{"formula": "rhombohedral Fe2SiO4", "sg": "R-3, rhombohedral", "xc": "r2SCAN+U", "effective mass of electrons in the (001) plane [m_0]": 4.0}
{"formula": "monoclinic Na2Rh2US6", "sg": "C2/m, monoclinic", "xc": "DFT (r2SCAN)", "avg. Bader vol. (Na) [Å3]": 9.6, "avg. Bader vol. (Rh) [Å3]": 14.1, "avg. Bader vol. (U) [Å3]": 18.8, "avg. Bader vol. (S) [Å3]": 26.5}
{"formula": "tetragonal Rh5Ir2Zn", "sg": "I4/mmm, tetragonal", "xc": "DFT (r2SCAN)", "mean Bader effective charge QB of Rh [e]": -0.07, "mean Bader effective charge QB of Ir [e]": -0.07, "mean Bader effective charge QB of Zn [e]": 0.50}
{"formula": "MnSO4·4H2O", "sg": "P21/c", "xc": "r2SCAN+U+rVV10", "effective electron mass at 3° to the c direction [m_0]": 0.50, "electron effective mass perpendicular to that direction [m_0]": 0.51}